DFT results

Task: estimate the r²SCAN result for manganese silicide (Mn3Si4) [I4/mmm].
Answer: volume-normalized absorption cross section of a small nanosphere in water (400–700 nm) 9.0 μm²/μm³ and volume-normalized absorption cross section of a small nanosphere in water (700–1350 nm) 3.6 μm²/μm³

Task: estimate the r²SCAN+rVV10 result for SrLa2SnN [P4/mmm].
Answer: volume-normalized absorption cross section of a small nanosphere in water (400–700 nm) 14 μm²/μm³ and volume-normalized absorption cross section of a small nanosphere in water (700–1350 nm) 8.9 μm²/μm³

Task: estimate the r²SCAN result for BaRhZn2Ga [P4/mmm].
Answer: volume-normalized absorption cross section of a small nanosphere in water (400–700 nm) 11 μm²/μm³ and volume-normalized absorption cross section of a small nanosphere in water (700–1350 nm) 5.2 μm²/μm³

Task: estimate the r²SCAN result for intermetallic La2Fe3Co [R-3m].
Answer: volume-normalized absorption cross section of a small nanosphere in water (400–700 nm) 12 μm²/μm³ and volume-normalized absorption cross section of a small nanosphere in water (700–1350 nm) 4.2 μm²/μm³

Q: What does r²SCAN give for intermetallic TiW2 [P-3m1]?
A: The volume-normalized absorption cross section of a small nanosphere in water (400–700 nm) is 12 μm²/μm³ and the volume-normalized absorption cross section of a small nanosphere in water (700–1350 nm) is 4.4 μm²/μm³.

Q: What does r²SCAN give for Hf3Pd7 [C2/m]?
A: The volume-normalized absorption cross section of a small nanosphere in water (400–700 nm) is 9.6 μm²/μm³ and the volume-normalized absorption cross section of a small nanosphere in water (700–1350 nm) is 4.4 μm²/μm³.

Task: estimate the r²SCAN+rVV10 result for Na1 Po2 Sb1 [C2/c].
Answer: volume-normalized absorption cross section of a small nanosphere in water (400–700 nm) 14 μm²/μm³ and volume-normalized absorption cross section of a small nanosphere in water (700–1350 nm) 2.6 μm²/μm³

Q: What does r²SCAN give for intermetallic Sr2MgPt3Al4 [P-4m2]?
A: The volume-normalized absorption cross section of a small nanosphere in water (400–700 nm) is 33 μm²/μm³ and the volume-normalized absorption cross section of a small nanosphere in water (700–1350 nm) is 4.7 μm²/μm³.

Q: What does r²SCAN give for intermetallic Sr2PdCu [P21/m]?
A: The volume-normalized absorption cross section of a small nanosphere in water (400–700 nm) is 29 μm²/μm³ and the volume-normalized absorption cross section of a small nanosphere in water (700–1350 nm) is 8.6 μm²/μm³.

Task: estimate the r²SCAN result for magnesium nickel gold nitride (Mg2NiAuN) [P4/mmm].
Answer: volume-normalized absorption cross section of a small nanosphere in water (400–700 nm) 20 μm²/μm³ and volume-normalized absorption cross section of a small nanosphere in water (700–1350 nm) 4.9 μm²/μm³

Q: What does r²SCAN give for La2ZnAl [Pmm2]?
A: The volume-normalized absorption cross section of a small nanosphere in water (400–700 nm) is 14 μm²/μm³ and the volume-normalized absorption cross section of a small nanosphere in water (700–1350 nm) is 3.7 μm²/μm³.

Task: estimate the r²SCAN result for magnesium gold germanide (Mg2Au5Ge) [Cmmm].
Answer: volume-normalized absorption cross section of a small nanosphere in water (400–700 nm) 14 μm²/μm³ and volume-normalized absorption cross section of a small nanosphere in water (700–1350 nm) 2.1 μm²/μm³

Q: What does r²SCAN give for intermetallic In5GaBi [P4/mmm]?
A: The volume-normalized absorption cross section of a small nanosphere in water (400–700 nm) is 6.8 μm²/μm³ and the volume-normalized absorption cross section of a small nanosphere in water (700–1350 nm) is 1.5 μm²/μm³.

Q: What does r²SCAN give for scandium platinum indium germanide (Sc2Pt4InGe) [Amm2]?
A: The volume-normalized absorption cross section of a small nanosphere in water (400–700 nm) is 15 μm²/μm³ and the volume-normalized absorption cross section of a small nanosphere in water (700–1350 nm) is 5.0 μm²/μm³.

Task: estimate the r²SCAN result for intermetallic BaCaGa2 [Pnma].
Answer: volume-normalized absorption cross section of a small nanosphere in water (400–700 nm) 25 μm²/μm³ and volume-normalized absorption cross section of a small nanosphere in water (700–1350 nm) 5.2 μm²/μm³

Q: What does r²SCAN give for Ti2RhIr5 [Pbam]?
A: The volume-normalized absorption cross section of a small nanosphere in water (400–700 nm) is 5.6 μm²/μm³ and the volume-normalized absorption cross section of a small nanosphere in water (700–1350 nm) is 4.1 μm²/μm³.

Task: estimate the r²SCAN result for intermetallic CaZn8 [I4/mmm].
Answer: volume-normalized absorption cross section of a small nanosphere in water (400–700 nm) 8.4 μm²/μm³ and volume-normalized absorption cross section of a small nanosphere in water (700–1350 nm) 1.7 μm²/μm³

Task: estimate the r²SCAN result for ZrRuIr2 [P4/mmm].
Answer: volume-normalized absorption cross section of a small nanosphere in water (400–700 nm) 12 μm²/μm³ and volume-normalized absorption cross section of a small nanosphere in water (700–1350 nm) 3.7 μm²/μm³

Q: What does r²SCAN give for intermetallic Ba2InGa3Al4 [P-4m2]?
A: The volume-normalized absorption cross section of a small nanosphere in water (400–700 nm) is 10 μm²/μm³ and the volume-normalized absorption cross section of a small nanosphere in water (700–1350 nm) is 4.7 μm²/μm³.

Q: What does r²SCAN give for intermetallic Pd3Au4Bi [Immm]?
A: The volume-normalized absorption cross section of a small nanosphere in water (400–700 nm) is 19 μm²/μm³ and the volume-normalized absorption cross section of a small nanosphere in water (700–1350 nm) is 4.7 μm²/μm³.

Task: estimate the r²SCAN+rVV10 result for InPo [R3m].
Answer: volume-normalized absorption cross section of a small nanosphere in water (400–700 nm) 5.5 μm²/μm³ and volume-normalized absorption cross section of a small nanosphere in water (700–1350 nm) 0.94 μm²/μm³

Q: What does r²SCAN give for intermetallic Sc2NiCu [P4/mmm]?
A: The volume-normalized absorption cross section of a small nanosphere in water (400–700 nm) is 24 μm²/μm³ and the volume-normalized absorption cross section of a small nanosphere in water (700–1350 nm) is 10 μm²/μm³.

Q: What does r²SCAN give for intermetallic Sr2Pt3AuIn4 [P-4m2]?
A: The volume-normalized absorption cross section of a small nanosphere in water (400–700 nm) is 28 μm²/μm³ and the volume-normalized absorption cross section of a small nanosphere in water (700–1350 nm) is 4.6 μm²/μm³.

Task: estimate the r²SCAN result for dysprosium gold antimonide (Dy5Au2Sb) [I4/mcm].
Answer: volume-normalized absorption cross section of a small nanosphere in water (400–700 nm) 24 μm²/μm³ and volume-normalized absorption cross section of a small nanosphere in water (700–1350 nm) 6.2 μm²/μm³

Task: estimate the r²SCAN result for ScHf3N4 [Pm-3m].
Answer: volume-normalized absorption cross section of a small nanosphere in water (400–700 nm) 66 μm²/μm³ and volume-normalized absorption cross section of a small nanosphere in water (700–1350 nm) 0.72 μm²/μm³

Q: What does r²SCAN give for F1 O2 Tc1 [Imma]?
A: The volume-normalized absorption cross section of a small nanosphere in water (400–700 nm) is 48 μm²/μm³ and the volume-normalized absorption cross section of a small nanosphere in water (700–1350 nm) is 9.5 μm²/μm³.

Q: What does r²SCAN give for tetragonal TiRh?
A: The volume-normalized absorption cross section of a small nanosphere in water (400–700 nm) is 11 μm²/μm³ and the volume-normalized absorption cross section of a small nanosphere in water (700–1350 nm) is 5.1 μm²/μm³.

Task: estimate the r²SCAN+U result for double perovskite Sr2CuOsO6.
Answer: volume-normalized absorption cross section of a small nanosphere in water (400–700 nm) 6.5 μm²/μm³ and volume-normalized absorption cross section of a small nanosphere in water (700–1350 nm) 3.0 μm²/μm³

Q: What does r²SCAN give for intermetallic Sr4Cu3Ag [Pmm2]?
A: The volume-normalized absorption cross section of a small nanosphere in water (400–700 nm) is 39 μm²/μm³ and the volume-normalized absorption cross section of a small nanosphere in water (700–1350 nm) is 7.4 μm²/μm³.

Task: estimate the r²SCAN result for intermetallic ScHfRu2 [P4/mmm].
Answer: volume-normalized absorption cross section of a small nanosphere in water (400–700 nm) 11 μm²/μm³ and volume-normalized absorption cross section of a small nanosphere in water (700–1350 nm) 8.4 μm²/μm³

Q: What does r²SCAN give for intermetallic SrLa8Co4 [I4/m]?
A: The volume-normalized absorption cross section of a small nanosphere in water (400–700 nm) is 17 μm²/μm³ and the volume-normalized absorption cross section of a small nanosphere in water (700–1350 nm) is 5.3 μm²/μm³.

Q: What does r²SCAN give for Sc2ZrIr2 [P-3m1]?
A: The volume-normalized absorption cross section of a small nanosphere in water (400–700 nm) is 13 μm²/μm³ and the volume-normalized absorption cross section of a small nanosphere in water (700–1350 nm) is 6.1 μm²/μm³.